DFT results

Crystal; System; Theory; Remark; log10 of the reactive sticking coefficient at 300 °C, neglecting site blocking by the layer
the reaction IrCp(CO)2* → Ir(cyclo[CCHCHCHCH])(CO)2* + H* on Ir(111) precovered with 5.6 CO per nm²; 1.61 nm² cell; harmonic transition-state theory on optB88-vdW//rev-vdW-DF2; "the same calculation in rev-vdW-DF2 missed its lab check on clean surfaces' barriers; may be too fast, as any rise to the separated fragments isn't counted"; 0.0
reaction Mo(C6H6)(CO)3* → Mo(cyclo[CCHCHCHCHCH])(CO)3* + H* on Mo(110) precovered with 11.4 O per nm²; simulation cell of 1.75 nm² in the surface plane; harmonic transition-state theory on optB88-vdW//rev-vdW-DF2; "the same calculation in rev-vdW-DF2 missed its lab check on clean surfaces' barriers; the layer has a lower arrangement that the search missed; the layer rearranges into a higher form than its reference, and a lower one may exist; any barrier to entering the layer is left out"; -7.9
the reaction (CH3)2NNH2* → CH3N(CH2)NH2* + H* on Rh(111) precovered with 3.0 PF3 per nm²; 1.01 nm² cell; harmonic transition-state theory on r2SCAN+rVV10//rev-vdW-DF2; "the same calculation in rev-vdW-DF2 missed its lab check on clean surfaces' barriers; the barrier may be too high, as the path starts above the reactants' lowest state; the layer rearranges into a higher form than its reference, and a lower one may exist; any barrier to entering the layer is left out; the slab's lower magnetic state isn't used; may be too fast, as any rise to the separated fragments isn't counted"; 0.0
the reaction HCOOH* → COOH* + H* on Ru(0001) precovered with 1.3 dmbd per nm²; 1.59 nm² cell, dmbd: 2,3-dimethylbutadiene; harmonic transition-state theory on RPBE//rev-vdW-DF2; any barrier to entering the layer is left out; -7.9